First-principles data

Calculations on hcp platinum with SevenNet-l3i5 (machine-learned potential) yield an E − E_fcc of 32.00 meV per atom.
Calculations on hexagonal close-packed nickel (initially HCP) with DFT (LDA) (remark: doubtful: it includes the strain energy of another functional's geometry) yield an E − E_fcc of 25.74 meV per atom.
Calculations on Al in Im-3m with DFT (PBE) (remark: doubtful: it includes the strain energy of another functional's geometry) yield an E − E_fcc of 109.0 meV per atom.